Formula	Space group	Theory	Result
ScCr2	I4122	r2SCAN meta-GGA	largest atomic moment 3.13 μB; magnetisation 0.00 T; size of the spin polarisation at Fermi level 0.0 %; lead of parallel spins over the best other order -370 meV per magnetic atom
FeOsO4	P-421m	r2SCAN+U	largest atomic moment 3.91 μB; magnetisation 0.00 T; lead of parallel spins over the best other order -112 meV per magnetic atom
monoclinic SrLaCrRuO6	P21	r2SCAN meta-GGA	largest atomic moment 2.22 μB
monoclinic K3Mo2Cl12	P2	r2SCAN+U+rVV10	largest atomic moment 1.40 μB; magnetisation 0.00 T; lead of parallel spins over the best other order -2 meV per magnetic atom
Ag2FeIO6	R-3	r2SCAN+rVV10	largest atomic moment 3.85 μB; magnetisation 0.00 T; lead of parallel spins over the best other order -51 meV per magnetic atom
monoclinic CrSbF8	C2/m	r2SCAN+U	largest atomic moment 2.39 μB; magnetisation 0.00 T; lead of parallel spins over the best other order -14 meV per magnetic atom
Np2Ru2Sn	P4/mbm	r2SCAN meta-GGA	largest atomic moment 3.22 μB; magnetisation 0.70 T; size of the spin polarisation at Fermi level 38 %; lead of parallel spins over the best other order 21 meV per magnetic atom
monoclinic CoMnF6	C2	PBE+U	largest atomic moment 3.23 μB; magnetisation 0.00 T; lead of parallel spins over the best other order -63 meV per magnetic atom
FeOsF6	P-1	r2SCAN+rVV10	largest atomic moment 3.64 μB; magnetisation 0.00 T; size of the spin polarisation at Fermi level 0.0 %; lead of parallel spins over the best other order -59.7 meV per magnetic atom
monoclinic Ba2LaPuO6	P21/c	r2SCAN meta-GGA	largest atomic moment 2.76 μB; magnetisation 0.00 T; lead of parallel spins over the best other order -2 meV per magnetic atom
orthorhombic Ce2Co3Ge5	Ibam	r2SCAN meta-GGA	largest atomic moment 1.16 μB; magnetisation 0.00 T; size of the spin polarisation at Fermi level 56 %
tetragonal MnPd2Be	P4/mmm	r2SCAN meta-GGA	largest atomic moment 4.08 μB; magnetisation 0.00 T; size of the spin polarisation at Fermi level 0.0 %; lead of parallel spins over the best other order -239 meV per magnetic atom
orthorhombic KMn4AsSe3	Amm2	HSE06 hybrid DFT	largest atomic moment 4.28 μB; magnetisation 0.00 T; lead of parallel spins over the best other order -291 meV per magnetic atom
W3Fe2SiC3	Amm2	r2SCAN meta-GGA	largest atomic moment 2.06 μB; magnetisation 0.00 T; size of the spin polarisation at Fermi level 0.0 %; lead of parallel spins over the best other order -95 meV per magnetic atom
MnRh2Zn	Fm-3m	r2SCAN meta-GGA	largest atomic moment 3.74 μB; magnetisation 0.00 T; size of the spin polarisation at Fermi level 0.0 %; lead of parallel spins over the best other order -158.3 meV per magnetic atom
Fe3GeN	I4/mcm	r2SCAN meta-GGA	largest atomic moment 2.54 μB; magnetisation 0.00 T; size of the spin polarisation at Fermi level 0.0 %; lead of parallel spins over the best other order -2 meV per magnetic atom